Calculated properties

Crystal & Case & Method & Remark & Result \\
\hline
amorphous ternary oxide containing indium and gallium in a mole ratio of 1 to 1 & O atom (bonded to 3 Ga; 3.35 Å from the defect) at an O vacancy (charge +2; the missing O was bonded to 4 In; nearest metals In at 2.1 Å, In at 2.2 Å, In at 2.2 Å, In at 2.2 Å and Ga at 3.4 Å) & r²SCAN & such values missed their lab check; a learned potential made the glass & ¹⁷O quadrupole coupling C_Q (eQV_zz/h) 5.33 MHz; quadrupolar asymmetry parameter η$_{Q}$ 0.27 \\
amorphous In-Ga oxide (In:Ga = 1:5) & O atom (bonded to 3 Ga; 2.77 Å from the defect) at an O vacancy (charge 0; the missing O was bonded to 4 Ga; nearest metals Ga at 1.9 Å, Ga at 1.9 Å, Ga at 2.4 Å, Ga at 2.8 Å and Ga at 3.1 Å) & LAK on r²SCAN geometries & such values missed their lab check; a learned potential made the glass; includes a lasting rearrangement of the glass & ¹⁷O quadrupole coupling C_Q (eQV_zz/h) 5.37 MHz \\
amorphous ternary oxide containing indium and gallium in a mole ratio of 2 to 1 & O atom (bonded to 2 In and 1 Ga; 2.48 Å from the defect) at interstitial H (charge -1; as a hydroxyl; nearest metals In at 2.4 Å, In at 2.5 Å, In at 2.5 Å, In at 2.9 Å and Ga at 3.2 Å) & HSE06 on r²SCAN geometries & such values missed their lab check; a learned potential made the glass; it may ionize in a larger cell; metals trap two of the electrons, and in HSE06 such forms are almost never as stable as charge +1; includes a lasting rearrangement of the glass & ¹⁷O quadrupole coupling C_Q (eQV_zz/h) 5.85 MHz \\
amorphous ternary oxide containing gallium and zinc in a mole ratio of 5 to 1 & O atom (bonded to 3 Ga; 2.48 Å from the defect) at interstitial H (charge -1; as H on metal; nearest metals Zn at 1.6 Å, Ga at 1.8 Å, Ga at 2.7 Å, Ga at 2.8 Å and Ga at 2.8 Å) & HSE06 on r²SCAN geometries & such values missed their lab check; a learned potential made the glass; usually not the lowest form at this charge & ¹⁷O quadrupole coupling C_Q (eQV_zz/h) 6.78 MHz \\
amorphous ternary oxide containing indium and zinc in a mole ratio of 2 to 1 & O atom (bonded to 2 In and 2 Zn at 2.05 to 2.15 Å), defect-free quenched configuration #4 & r²SCAN with semicore states & such values missed their lab check; a learned potential made the glass & ¹⁷O quadrupole coupling C_Q (eQV_zz/h) -1.79 MHz \\
amorphous ternary oxide containing indium and zinc in a mole ratio of 5 to 1 & O atom (bonded to 4 In; 3.57 Å from the defect) at an O vacancy (charge +2; the missing O was bonded to 3 In; nearest metals In at 2.2 Å, In at 2.4 Å, In at 2.7 Å, Zn at 2.9 Å and In at 3.4 Å) & LAK on r²SCAN geometries & such values missed their lab check; a learned potential made the glass & ¹⁷O quadrupole coupling C_Q (eQV_zz/h) 2.23 MHz \\
a-In–Ga–Zn–O with cation ratio In:Ga:Zn = 2:3:1 & O atom (bonded to 1 In and 3 Ga; 3.46 Å from the defect) at an O vacancy (charge +2; the missing O was bonded to 1 In, 2 Ga and 1 Zn; nearest metals Zn at 2.2 Å, Ga at 2.3 Å, Ga at 2.3 Å, In at 2.5 Å and Ga at 3.3 Å) & r²SCAN & such values missed their lab check; a learned potential made the glass; includes a lasting rearrangement of the glass & ¹⁷O quadrupole coupling C_Q (eQV_zz/h) 3.48 MHz; quadrupolar asymmetry parameter η$_{Q}$ 0.79 \\
amorphous InGaZnO4 (cooled at 3 K/ps) & O atom (bonded to 2 In, 1 Ga and 1 Zn; 3.40 Å from the defect) at interstitial H (charge +1; as a hydroxyl; nearest metals Zn at 2.3 Å, Zn at 2.4 Å, Zn at 2.5 Å, Ga at 2.6 Å and In at 2.9 Å) & HSE06 on r²SCAN geometries & such values missed their lab check; a learned potential made the glass; includes a lasting rearrangement of the glass & ¹⁷O quadrupole coupling C_Q (eQV_zz/h) 1.86 MHz \\
a-In–Ga–Zn–O with cation ratio In:Ga:Zn = 1:4:1 & O atom (bonded to 3 Ga; 3.18 Å from the defect) at interstitial H (charge -1; as a hydroxyl; nearest metals Ga at 2.5 Å, Ga at 2.6 Å, In at 2.8 Å, Ga at 2.8 Å and Ga at 3.6 Å) & LAK on r²SCAN geometries & such values missed their lab check; a learned potential made the glass; metals trap two of the electrons, and in HSE06 such forms are almost never as stable as charge +1 & ¹⁷O quadrupole coupling C_Q (eQV_zz/h) 4.46 MHz \\